Cu<sub>5</sub>Co<sub>3</sub> in P-6m2, under 4 GPa pressure
functional: PBE
cell volume per atom: 12.3 A^3/atom